We ran r2SCAN on La2Ir2Cu (space group #71) and found that its plasma energy (a) is 4.8 eV, its plasma energy (b) is 3.5 eV and its plasma energy (c) is 3.8 eV.

We ran r2SCAN+SOC on valence-band holes in Sr3Al2Si2 (space group #71) (remark: The undoped crystal's own electrons and holes change the coefficient by 10 μV/K or more up to 10²¹ per cm³ at 300 K, up to 10²¹ at 600 K and up to 10²¹ at 900 K, and the second set's often at heavier doping and lower temperature too. Those values, of which some even have their sign reversed, hang on the overlap, and on giving electrons and holes the same relaxation time. r2SCAN can close a real gap. HSE06 gives these bands no gap) and found that its Seebeck coefficient at 600 K (doping 1e+18 per cm³) is -5 μV/K, its Seebeck coefficient at 600 K (doping 1e+19 per cm³) is -5 μV/K, its Seebeck coefficient at 600 K (doping 1e+20 per cm³) is -5 μV/K and its Seebeck coefficient at 600 K (doping 1e+21 per cm³) is -9 μV/K.

We ran r2SCAN on Ca6MnN5 (space group #193) and found that its isochoric specific heat at 298 K is 0.679 J/(g K).

When SrCo3(CO3)4 (space group #146) is calculated with r2SCAN+U, the isochoric specific heat at 298 K is 0.623 J/(g K).